Simulation summary

## Ag2Te (C2/c), no spin
HSE06 results
calculated smallest direct gap: 1.39 eV
crystal density: 5.89 g/cm3
experiment: Ag2Te (P21/c): density 8.318 g/cm³